Computed values

gas-phase dissociation SiMe2(tBu)⁺ → SiMe2 + tBu⁺ / ωB97M-V//ωB97X-D3(BJ) (remark: not checked against measurements; unsure, as CCSD(T) disagrees) / dissociation energy at 0 K 2.86 eV
gas-phase dissociation SiMe3(dmae)⁺ → SiMe2(dmae)⁺ + CH3, dmae: 2-dimethylaminoethoxo / ωB97M-V//ωB97X-D3(BJ) (remark: not checked against measurements) / dissociation energy at 0 K 0.35 eV
gas-phase dissociation VO(OMe)2⁺ → VO(OMe)⁺ + OCH3 / ωB97M-V//ωB97X-D3(BJ) (remark: not checked against measurements; unsure, as CCSD(T) disagrees) / dissociation energy at 0 K 3.63 eV
gas-phase dissociation Ru(cod)(CO)2⁺ → Ru(cod)(CO) + CO⁺, cod: 1,5-cyclooctadiene / ωB97M-V//ωB97X-D3(BJ) (remark: not checked against measurements) / dissociation energy at 0 K 9.70 eV
gas-phase dissociation HfF4(PMe3)⁻ → HfF4⁻ + PMe3 / ωB97M-V//ωB97X-D3(BJ) (remark: not checked against measurements; the ion is at best metastable; a dipole-bound anion wouldn't show in this basis) / dissociation energy at 0 K 0.30 eV
gas-phase dissociation Mo(NtBu)2(NMe2)⁻ → Mo(NtBu)(NMe2)⁻ + NtBu / ωB97M-V//ωB97X-D3(BJ) (remark: not checked against measurements) / dissociation energy at 0 K 5.07 eV
CBrI⁺ formation from gaseous CClBrI⁺ by neutral loss of Cl / ωB97M-V//ωB97X-D3(BJ) (remark: not checked against measurements) / dissociation energy at 0 K 3.82 eV
gas-phase dissociation SnCl(OMe)⁻ → SnCl + OCH3⁻ / ωB97M-V//ωB97X-D3(BJ) (remark: not checked against measurements) / dissociation energy at 0 K 3.00 eV
gas-phase dissociation ZnMe2(py)⁺ → ZnMe2⁺ + pyridine, py: pyridine / ωB97M-V//ωB97X-D3(BJ) (remark: not checked against measurements) / dissociation energy at 0 K 1.98 eV
gas-phase dissociation SiF2(OEt)⁻ → SiF2⁻ + OEt / ωB97M-V//ωB97X-D3(BJ) (remark: not checked against measurements; a structure keeps a stray imaginary mode) / dissociation energy at 0 K 4.58 eV
gas-phase dissociation TeMe(NHMe)⁻ → Te(NHMe) + CH3⁻ / ωB97M-V//ωB97X-D3(BJ) (remark: not checked against measurements; the ion is at best metastable) / dissociation energy at 0 K 2.06 eV
Si(O)H(OH)⁻(g) → Si(O)H⁻(g) + OH(g) / ωB97M-V//ωB97X-D3(BJ) (remark: not checked against measurements) / dissociation energy at 0 K 3.85 eV
the gas-phase dissociation TiOI⁺ → TiO + I⁺ / ωB97M-V//ωB97X-D3(BJ) (remark: not checked against measurements; includes a large, rough spin-orbit shift; unsure, as CCSD(T) disagrees) / dissociation energy at 0 K 5.48 eV
SnCl(NH2)⁻(g) → Sn(NH2)⁻(g) + Cl(g) / ωB97M-V//ωB97X-D3(BJ) (remark: not checked against measurements) / dissociation energy at 0 K 4.43 eV
gas-phase dissociation CrO2H(OiPr)⁺ (rearranged) → CrO2(OiPr) + H⁺ / ωB97M-V//ωB97X-D3(BJ) (remark: not checked against measurements; the double hybrid and the other functionals disagree) / dissociation energy at 0 K 8.36 eV
TiF2(NH3)⁺ formation from gaseous TiF3(NH3)⁺ by neutral loss of F / ωB97M-V//ωB97X-D3(BJ) (remark: not checked against measurements) / dissociation energy at 0 K 5.23 eV
gas-phase dissociation Rh(C5Me5)(C2H4)⁺ → Rh(C5Me5) + C2H4⁺ / ωB97M-V//ωB97X-D3(BJ) (remark: not checked against measurements) / dissociation energy at 0 K 6.22 eV
gas-phase dissociation GeMeI2⁻ → GeI2 + CH3⁻ / ωB97M-V//ωB97X-D3(BJ) (remark: not checked against measurements) / dissociation energy at 0 K 4.49 eV
gas-phase fragmentation [Rh(NH2)]⁺ → Rh⁺ + NH2 / ωB97M-V//ωB97X-D3(BJ) (remark: not checked against measurements; an atom's spin-orbit lowering may be too small) / dissociation energy at 0 K 2.33 eV
splitting of gaseous AsBr⁻ into a neutral arsenic atom and a singly charged bromine anion / ωB97M-V//ωB97X-D3(BJ) (remark: not checked against measurements) / dissociation energy at 0 K 0.74 eV
gas-phase dissociation ZnMe(SH)⁻ → ZnMe + SH⁻ / ωB97M-V//ωB97X-D3(BJ) (remark: not checked against measurements) / dissociation energy at 0 K 1.47 eV
B(GeH3)Cl2⁻(g) → B(GeH3)Cl⁻(g) + Cl(g) / ωB97M-V//ωB97X-D3(BJ) (remark: not checked against measurements; a ground state's spin is unsure) / dissociation energy at 0 K 4.72 eV
rearranged SiBrI3⁺ → SiI3⁺ + Br (gas phase) / ωB97M-V//ωB97X-D3(BJ) (remark: not checked against measurements) / dissociation energy at 0 K 1.54 eV
gas-phase dissociation SiMe2(OEt)⁻ → SiMe2 + OEt⁻ / ωB97M-V//ωB97X-D3(BJ) (remark: not checked against measurements) / dissociation energy at 0 K 3.07 eV